With HSE06, we obtain for monoclinic CrS a calculated direct band gap of 2.11 eV and a density ρ of 4.01 g/cc. When it is measured, the density is 4.09 g/cm³ (monoclinic, theoretical density). With r²SCAN+DMFT at 600 K with a fixed double counting, we obtain for YFe2BeSi (I4mm) (double counting: fixed, bands: r2scan, kelvin: 600) a DMFT magnetic-ion character of the band-edge states (lesser of the two edge values, 0 if there is no gap or a broad band defines it) of 0.00 %. With r²SCAN+rVV10, we obtain for ordered HgSn0.5Si0.5As2 (I-4) a G of 29 GPa and a Young's modulus of 75 GPa. With r2SCAN, we obtain for Cs5GeO3(NH)(NH2) (P1) a density ρ of 4.60 g/cc, an energy above the convex hull of competing phases of 43 meV/atom and a crystal binding energy relative to isolated atoms of 3.31 eV per atom. Calculations on CoGaAl (P4mm) with r2SCAN yield a largest site-resolved magnetic moment of 0.72 μ_B, a magnetization of 0.00 T, an absolute spin polarisation at the Fermi level of 3 % and an energy advantage of parallel spin alignment over the best alternative arrangement of -12 meV per magnetic atom. With r²SCAN+U, we obtain for LiCoBr2F (C2/m) a volume of 19.6 Å³ per atom. With r²SCAN+rVV10, we obtain for Bi2IrVTe6 (R-3m) an enthalpy of formation of -0.29 eV per atom. With r²SCAN+U, we obtain for MnCrOF2 (P-1) a volume of 12.7 Å³ per atom.